Computed values

Sn2 cluster adsorbed on the bare TiN(111) surface with Ti termination, lowest-lying isomer found, unreacted with the support by DFT (PBEsol) (remark: the same calculation in r2SCAN+rVV10 missed its lab check; the program warned about an electronic state; the slab's magnetism may be an artefact) -> Eb/n relative to isolated adatoms (positive = attractive) 0.18 eV, detachment energy of one atom to an isolated adatom 0.35 eV, E_bind per atom, free-atom reference (positive = stable) 4.80 eV